Calculations on Re<sub>4</sub>Au<sub>3</sub>PdN<sub>8</sub> (space group P6<sub>3</sub>/mmc) with r2SCAN meta-GGA yield a B<sub>0</sub> of 278 GPa.